Calculated properties

[r2SCAN+rVV10] Ca2Y2ZnN4 in I4/mmm: volume = 15.1 Å³ per atom
[DFT-r2SCAN] Ag4VO4Cl in P4/nmm: volume = 17.7 Å³ per atom
[DFT-r2SCAN] Be4CoFe in F-43m: volume = 8.6 Å³ per atom
[DFT-r2SCAN] PbRhZrLi in F-43m: density = 9.17 g/cm³, energy above competing phases = 286 meV/atom, cohesive energy = 4.21 eV/atom, states at Fermi level = 0.60 per eV per atom
[DFT-HSE06] KSb in P21/c: calculated band gap = 1.24 eV [experiment: band gap = 0.9 eV]
[r2SCAN+rVV10] SnAg2Br2F4 in I4/mmm: energy of formation = -1.61 eV per atom
[DFT-HSE06] La2SeS2 in Pnma: energy of formation = -2.38 eV per atom
[DFT-r2SCAN] Zn2Rb3F7 in R3m: volume = 20.5 Å³ per atom